Crystal & Symmetry & Method & Result \\
\hline
Mg1 Mn4 O22 Si8 & P1 & r²SCAN+U & per-atom electron population of the occupied Mn(3d) states 5.0; centre of gravity of the occupied Mn 3d states with respect to the top of the valence band -3.56 eV; per-atom electron population of the occupied Si(3p) states 0.9; centre of gravity of the occupied Si 3p states with respect to the top of the valence band -6.40 eV; per-atom electron population of the occupied O(2p) states 5.2; centre of gravity of the occupied O 2p states with respect to the top of the valence band -4.63 eV \\
F4 Li1 Mo1 & P2_1/c & r²SCAN+U & electron DOS mass mde 4.4 m₀; effective density of states for electrons at T = 300 K 2.3e+20 cm⁻³; separation between the lowest conduction band and the next one of the same spin 0.32 eV; hole effective mass 12 m₀; hole density-of-states effective mass 11 m₀; NV (300 K) 9.5e+20 cm⁻³ \\